{"formula": "F grain boundary diffusion along the Σ9 (114)[1-10] symmetric tilt boundary in fcc Ir", "xc": "RPBE", "remark": "the same calculation in r2SCAN missed its lab check", "segregation energy from its most stable site in bulk Ir (negative if bound) [eV]": -1.54}